Simulation summary

formula, space group, theory, mean atomic volume [Å³ per atom]
tetragonal MgPdRuSc, P4mm, DFT (r2SCAN), 16.2
tetragonal H₂PoSr₂, I4/mmm, DFT (r2SCAN), 23.6
Sc3CoBi, P21/m, DFT (r2SCAN), 21.8
orthorhombic BaHg₄K, Imm2, DFT (r2SCAN), 31.2
orthorhombic CrMnSc, I2₁2₁2₁, DFT (r2SCAN), 18.0
orthorhombic Ba₆IrSr₃, Cmcm, DFT (r2SCAN), 57.3
LaRh2Sn, P63/mmc, DFT (r2SCAN), 21.1
KCdSbBr6, P312, r²SCAN+rVV10, 34.4